First-principles data

CuTiSn (space group P63mc), (10-10) surface, 7.7 Å film by DFT (PBE) → N(E) within ~0.2 eV of EF 0.907 states/eV per atom